Task: estimate the BEEF-vdW result for orthorhombic Ge1 In5 in Cmmm.
Answer: DOS within ~0.2 eV of E_F 0.448 states/eV per atom

Q: What does r2SCAN give for tetragonal Ba3 Mg2 in P4/mmm?
A: The DOS within ~0.2 eV of E_F is 0.987 states/eV per atom.